DFT results

DFT-r2SCAN gives RaHfS3 in P6_3/mmc, no. 194 an electronic part of the relative permittivity at the r²SCAN level of 7.32.